Simulation summary

Ru2InGa3 (space group No. 5); r²SCAN; shear modulus 70 GPa; Young's modulus 185 GPa